Computed values

Calculations on triclinic Sn2Hf2Te5S3 in P1, #1 with rev-vdW-DF2 (remark: doubtful: it includes the strain energy of another functional's geometry) yield a ΔE_mix vs. C2/m HfSnS4 and C2/m HfSnTe4 of -19.5 meV/atom.